Computed values

| crystal | symmetry | theory | long-wavelength limit of the optical refractive index n_∞ | ion-clamped dielectric constant | n(589 nm) | Δn (long-wavelength limit) | Δn at 589 nm | direct absorption onset at α = 1 μm⁻¹ [eV] |
|---|---|---|---|---|---|---|---|---|
| ZnB9N | R-3m | r²SCAN shifted to the HSE06 gap | 2.82 | 7.97 | 3.10 | 0.077 | 0.266 | 2.13 |